Calculated properties

With r2SCAN, we obtain for Ce2CdO2Se2 (space group P42/nmc) a calculated E_gap of 0.45 eV. With r²SCAN+rVV10, we obtain for BSeF (space group No. 160) (temperature: 600 K) a κ_lat of 6.7 W/(m·K), a monoisotopic lattice thermal conductivity of 6.8 W/(m·K), a phonon thermal conductivity for a grain size of 100 nm of 4.9 W/(m·K), a lattice thermal diffusivity of 2.8 mm²/s and a heat-capacity-weighted mean anharmonic linewidth relative to frequency (%) of 3.3. With r²SCAN with HSE06 band edges, we obtain for Oᵢ in Ca₂HfO₄ (calcium hafnium oxide) (space group No. 55) (Δμ at the growth limit of lowest defect ΔHf) (remark: further charges may be stable) an energy of defect formation with the Fermi level at the gap centre of 0.95 eV. Calculations on ordered CuAlTe₀.₅S₁.₅ (space group No. 5) with r2SCAN (remark: signs depend on the cell's orientation) yield a r22^ion of 0.05 pm/V, a r63^ion of 0.60 pm/V, a r52^ion of 0.35 pm/V, a r43^ion of 0.66 pm/V, a r61^ion of -0.18 pm/V and a r41^ion of 0.25 pm/V. With r2SCAN, we obtain for the 197Au Mössbauer resonance in Ca₂Au₂Sn intermetallic (space group No. 15) an Au quadrupole splitting of 4.11 mm/s, a principal EFG component Vzz at the Au site of 38.3 ×10²¹ V/m² and an electric field gradient asymmetry η at the gold nucleus of 0.25. Calculations on CsZnF₄ (cesium zinc fluoride) (space group No. 15) with r²SCAN shifted to the HSE06 gap yield an absorption coefficient at 589 nm from direct transitions of 33 per μm. With r2SCAN, we obtain for Zr3IrPt2Al3 (space group P-62m) a principal EFG component Vzz at the Ir site of -13.6 ×10²¹ V/m² and an electric field gradient asymmetry η at the iridium nucleus of 0.00. Calculations on Mn₃PdAl₄ intermetallic (space group No. 47) with r²SCAN with spin–orbit coupling yield a μ_orb of Pd (spins ∥ a) of 0.011 Bohr magnetons. Calculations on tetragonal Hf₃Ge(100) deposited on orthorhombic SrBi₂Ta₂O₉(100) with r²SCAN+rVV10 yield an interfacial dipole of 1.10 eV. With r²SCAN with spin–orbit coupling, we obtain for Mg₂CrBr₆ (magnesium chromium bromide) (space group No. 12) a magneto-crystalline anisotropy energy density K_MCA of 0.15 MJ/m³ and an E_MAE of 0.22 meV per magnetic atom. Calculations on migration of the copper vacancy in Cu₃PO₄ (space group No. 164) (ion charge: 1, path: the easiest that leads in all three directions) with r²SCAN on a learned potential's paths yield a migration energy for three-dimensional diffusion of 0.75 eV. Calculations on Sr₄BiO₆ (strontium bismuth oxide) (space group No. 167) with r2SCAN yield a magnetic moment per atom of 0.00 Bohr magnetons per atom. With r²SCAN with spin–orbit coupling, we obtain for Fe₂Co₂Al intermetallic (space group No. 166) a Fe orbital moment for magnetization along the c axis of 0.051 Bohr magnetons, an Al orbital moment for magnetization along the c axis of -0.002 Bohr magnetons, a μ_orb of Fe (spins ∥ a) of 0.048 Bohr magnetons and a μ_orb of Al (spins ∥ a) of -0.002 Bohr magnetons. With r2SCAN, we obtain for the 193Ir Mössbauer resonance in CaIrPd intermetallic (space group No. 74) an Ir quadrupole splitting of -2.36 mm/s, a principal EFG component Vzz at the Ir site of -15.0 ×10²¹ V/m² and an electric field gradient asymmetry η at the iridium nucleus of 0.38. Calculations on Y2OCl3 (space group C2/m) with r²SCAN+rVV10 shifted to the HSE06 gap yield an absorption coefficient at 589 nm from direct transitions of 18 per μm. Calculations on V_{As} in SrZn₂(AsO₄)₂ (space group No. 14) (at (0.45, 0.7, 0.06) on a 4e lattice site) with HSE06 (remark: further charges may be stable) yield an E(+3/+2) - E_VBM of 1.14 eV and an E_CBM - E(+3/+2) of 3.94 eV.